Calculated properties

| Formula | Theory | Remark | εs |
|---|---|---|---|
| melt-quenched amorphous Ta0.87Al0.13O2.37 | r2SCAN | a learned potential made the glass | 15.6 |
| amorphous Y67Hf19Zr14 oxide | r2SCAN | a learned potential made the glass | 20.0 |
| melt-quenched amorphous Si0.61Ca0.34Al0.05OxNy (N/(N+O) = 0.31) | r2SCAN | a learned potential made the glass | 9.13 |
| melt-quenched amorphous As14Ge25Sb17Se44 | r2SCAN | a learned potential made the glass | 20.8 |
| melt-quenched amorphous Ge21P15Se29Te35 | r2SCAN | a learned potential made the glass | 17.5 |
| melt-quenched amorphous P2O5-doped SiO2 (17 mol% P2O5) | r2SCAN | a learned potential made the glass | 4.25 |
| melt-quenched amorphous H33O7Si60 (mass density 1.896 g cm⁻³) | r2SCAN | a learned potential made the glass | 8.41 |
| melt-quenched amorphous Zr0.84Al0.09Ta0.07O1.99 | r2SCAN | a learned potential made the glass | 21.4 |
| melt-quenched amorphous Nb2O5-doped ZrO2 (18.3 mol% Nb2O5) | r2SCAN | a learned potential made the glass | 24.8 |
| melt-quenched amorphous Al2O3/Ta2O5-doped HfO2 (14.5 mol% Al2O3 and 6.7 mol% Ta2O5) | r2SCAN | a learned potential made the glass | 15.9 |
| melt-quenched amorphous La2O3-HfO2-ZrO2 (33.3 mol% La2O3 and 14.7 mol% ZrO2, balance HfO2) | r2SCAN | a learned potential made the glass | 25.0 |
| amorphous Al65Ta35 oxide | r2SCAN | a learned potential made the glass | 10.4 |
| amorphous Ta55Si29Hf10Zr6 oxide | r2SCAN | a learned potential made the glass | 12.0 |
| amorphous Zn71In29 oxide | r2SCAN | a learned potential made the glass | 13.3 |
| melt-quenched amorphous ZrO2-HfO2-Al2O3-Ta2O5 (32.7 mol% HfO2, 14.5 mol% Al2O3 and 11.3 mol% Ta2O5, balance ZrO2) | r2SCAN | a learned potential made the glass | 18.3 |
| melt-quenched amorphous Si0.8B0.15Al0.05O1.9 | r2SCAN | a learned potential made the glass | 3.77 |
| melt-quenched amorphous In0.56Zn0.35Sn0.09O1.37 | r2SCAN | a learned potential made the glass | 15.7 |
| melt-quenched amorphous Al0.55Hf0.26Sr0.19OxNy (N/(N+O) = 0.47) | r2SCAN | a learned potential made the glass | 14.2 |
| melt-quenched amorphous As15Ge25Te60 | r2SCAN | a learned potential made the glass | 22.5 |
| amorphous Si48Te52 oxide | r2SCAN | a learned potential made the glass | 11.2 |
| melt-quenched amorphous Ga19Ge47Se34 | r2SCAN | a learned potential made the glass | 16.6 |
| melt-quenched amorphous Ta2O5-TiO2 (40 mol% TiO2, balance Ta2O5) | r2SCAN | a learned potential made the glass | 22.5 |
| melt-quenched amorphous Y0.81Al0.19O1.5 | r2SCAN | a learned potential made the glass | 16.5 |
| melt-quenched amorphous Si0.91Ca0.09O1.91 | r2SCAN | a learned potential made the glass | 4.71 |